Simulation summary

- Ru interstitial in a-Zn₂SiO₄, q = +2, mean over supercells: r²SCAN (remark: a learned potential made the glass) strain energy of the glass (at the start of migration) 4.38 eV